## clean TiN(100), reaction C7H5O2* → C7H5O* + O* at a full inhibitor layer of benzoic acid (bound by PhCOOH → C7H5O2* + ½ H2; 5.6 per nm²), lateral cell area: 1.78 nm²
transition-state theory on rev-vdW-DF2//r2SCAN+rVV10 results
remark: r2SCAN+rVV10 missed its lab check on layers' densities and losses; faster ways of decomposing weren't searched; the product can fall back, so it assumes a further step that takes 1 s; the products may lie far above their lowest places; with estimated vibrations
log10(net TOF / s⁻¹) at 150 °C, without competing reactions: -28.3
log10(net TOF / s⁻¹) at 250 °C, without competing reactions: -23.0
log10(net TOF / s⁻¹) at 350 °C, without competing reactions: -19.3
log10(net TOF / s⁻¹) at 450 °C, without competing reactions: -16.7

## amorphous SiO2 with 4.1 F per nm², reaction F* + MoOCl4 → MoOFCl4* (bound by one of its O in the place of that F), 1.45 nm² cell, gas at 10 Pa
transition-state theory on HSE06-D3(BJ)//r2SCAN+rVV10 results
remark: r2SCAN+rVV10 missed its lab check on sticking probabilities; one patch of a glass that a learned potential made; the product can fall back, so it assumes a further step that takes 1 s; the slab has a lower form; with estimated vibrations
log10(net TOF / s⁻¹) at 150 °C, without competing reactions: -16.5
log10(net TOF / s⁻¹) at 250 °C, without competing reactions: -16.1
log10(net TOF / s⁻¹) at 350 °C, without competing reactions: -15.7
log10(net TOF / s⁻¹) at 450 °C, without competing reactions: -15.5

## bare Ru(0001), reaction Ru(EtCp)2 → C14H17Ru* + H* (by C-H scission; Ru(EtCp)2 = bis(ethylcyclopentadienyl)ruthenium) at a full inhibitor layer of (dimethylamino)dimethyl(octyl)silane (bound by SiMe2(nOct)(NMe2) → SiC12H28N* + ½ H2; 1.9 per nm²), 1.57 nm² cell, gas at 10 Pa
transition-state theory on rev-vdW-DF2//r2SCAN+rVV10 results
remark: not checked against measurements; assumes that the H is carried off; with estimated vibrations
log10(net TOF / s⁻¹) at 150 °C, without competing reactions: -4.0
log10(net TOF / s⁻¹) at 250 °C, without competing reactions: -3.6
log10(net TOF / s⁻¹) at 350 °C, without competing reactions: -3.2

## amorphous HfO2 with 6.7×10¹⁴ OH/cm², reaction O-H* + HfCl4 → O-HfCl3* + HCl at a full inhibitor layer of 1-hexyne (bound by BuCCH + OH* → C6H9* + H2O; 5.0 per nm²), less one molecule per cell,, 1.19 nm² supercell, gas pressure 10 Pa
transition-state theory on HSE06-D3(BJ)//r2SCAN+rVV10 results
remark: not checked against measurements; from a constrained structure, not a true saddle; one patch of a glass that a learned potential made; the separated products may be too high; the true top may be higher; with estimated vibrations
log10(net TOF / s⁻¹) at 150 °C, without competing reactions: 4.1
log10(net TOF / s⁻¹) at 250 °C, without competing reactions: 3.6
log10(net TOF / s⁻¹) at 350 °C, without competing reactions: 2.9

## amorphous Si3N4 with 4.3 F and 4.3 NH per nm², reaction N-H* + Hf(MeCp)2Me(OMe) → N-Hf(MeCp)2Me* + MeOH (Hf(MeCp)2Me(OMe) = methoxo(methyl)bis(methylcyclopentadienyl)hafnium), 1.16 nm² cell, gas at 10 Pa
transition-state theory on r2SCAN+rVV10 results
remark: this method missed its lab check on sticking probabilities; its edge-sharing tetrahedra may be unusually reactive; one patch of a glass that a learned potential made; the slab has a lower form; with estimated vibrations
log10(net TOF / s⁻¹) at 150 °C, without competing reactions: -6.1
log10(net TOF / s⁻¹) at 250 °C, without competing reactions: -5.7
log10(net TOF / s⁻¹) at 350 °C, without competing reactions: -5.4
log10(net TOF / s⁻¹) at 450 °C, without competing reactions: -5.1

## clean (100) surface of copper, reaction Ru(EtCp)2 → C14H17Ru* + H* (by C-H scission; Ru(EtCp)2 = bis(ethylcyclopentadienyl)ruthenium) at a full inhibitor layer of butanethiol (bound by BuSH → C4H9S* + ½ H2; 5.9 per nm²), 1.01 nm² supercell, gas pressure 10 Pa
transition-state theory on optB88-vdW//r2SCAN+rVV10 results
remark: not checked against measurements; a surface atom is drawn up, over an unknown barrier; crowded by its periodic images; from a constrained structure, not a true saddle; its electronic state is in doubt; the final products' energy is unknown; with estimated vibrations
log10(net TOF / s⁻¹) at 150 °C, without competing reactions: -39.4
log10(net TOF / s⁻¹) at 250 °C, without competing reactions: -32.0
log10(net TOF / s⁻¹) at 350 °C, without competing reactions: -26.9

## bare cubic TaN(100), distorted, reaction RuCpEt(CO)2 → RuC9H10O2* (in which its C bonds to the surface's N; RuCpEt(CO)2 = dicarbonyl(cyclopentadienyl)(ethyl)ruthenium), 1.54 nm² cell, gas at 10 Pa
transition-state theory on r2SCAN+rVV10 results
remark: this method missed its lab check on sticking probabilities; a structure isn't fully relaxed; the ideal slab's distortion is peculiar to this cell; the product can fall back, so it assumes a further step that takes 1 s; with estimated vibrations
log10(net TOF / s⁻¹) at 150 °C, without competing reactions: -0.9
log10(net TOF / s⁻¹) at 250 °C, without competing reactions: -0.7
log10(net TOF / s⁻¹) at 350 °C, without competing reactions: -0.6
log10(net TOF / s⁻¹) at 450 °C, without competing reactions: -0.5

## clean (110) surface of tungsten, reaction MoF6 → MoF5* + F* at a full inhibitor layer of butylphosphonic acid (bound by BuPO3H2 → PC4H10O3* + ½ H2; 5.4 per nm²), 1.48 nm² supercell, gas pressure 10 Pa
transition-state theory on r2SCAN+rVV10 results
remark: not checked against measurements; each molecule is taken to wait as the bound ion; from a constrained structure, not a true saddle; the adsorbed precursor is ionized, so this holds only at about one per cell; the inhibitors move aside, over an unknown barrier; the product can fall back, so it assumes a further step that takes 1 s; the top may be a constrained point on the way into the layer; with estimated vibrations
log10(net TOF / s⁻¹) at 250 °C, without competing reactions: -9.5
log10(net TOF / s⁻¹) at 400 °C, without competing reactions: -7.7
log10(net TOF / s⁻¹) at 550 °C, without competing reactions: -6.6

## Mo(110)-(2×1)-O (0.5 ML, threefold hollow sites), reaction [C6H6N]* + HfCl4 → Cl* + [C6H6N]HfCl3* at a full inhibitor layer of aniline (bound by aniline → C6H6N* + ½ H2; 3.9 per nm²), less one molecule per cell,, 1.82 nm² supercell, gas pressure 10 Pa
transition-state theory on optB88-vdW//r2SCAN+rVV10 results
remark: not checked against measurements; from a constrained structure, not a true saddle; the product can fall back, so it assumes a further step that takes 1 s; the top may be a constrained point on the way into the layer; with estimated vibrations
log10(net TOF / s⁻¹) at 150 °C, without competing reactions: -9.9
log10(net TOF / s⁻¹) at 250 °C, without competing reactions: -10.6
log10(net TOF / s⁻¹) at 350 °C, without competing reactions: -11.0

## clean C54-TiSi2(001), reaction C5H4N* + H2O → pyridine + OH* at a full inhibitor layer of pyridine (bound by pyridine → C5H4N* + H*; 3.8 per nm²), 1.57 nm² supercell, gas pressure 10 Pa
transition-state theory on optB88-vdW//r2SCAN+rVV10 results
remark: r2SCAN+rVV10 missed its lab check on layers' densities and losses; other bonds change too; the loss may only thin the layer; the slab has a lower form
log10(net TOF / s⁻¹) at 150 °C, without competing reactions: -1.7
log10(net TOF / s⁻¹) at 250 °C, without competing reactions: -1.0
log10(net TOF / s⁻¹) at 350 °C, without competing reactions: -0.6
log10(net TOF / s⁻¹) at 450 °C, without competing reactions: -0.2

## amorphous Al2O3 with 7.2 OH per nm², reaction ZnEt2 → ZnEt* + Et* (ZnEt2 = diethylzinc), 1.11 nm² cell, gas at 10 Pa
transition-state theory on rev-vdW-DF2//r2SCAN+rVV10 results
remark: this method missed its lab check on sticking probabilities; an approximate top, which may be no true saddle; one patch of a glass that a learned potential made; other bonds change too; the product can fall back, so it assumes a further step that takes 1 s; the slab has a lower form; with estimated vibrations
log10(net TOF / s⁻¹) at 150 °C, without competing reactions: -15.5
log10(net TOF / s⁻¹) at 250 °C, without competing reactions: -15.3
log10(net TOF / s⁻¹) at 350 °C, without competing reactions: -15.1
log10(net TOF / s⁻¹) at 450 °C, without competing reactions: -14.9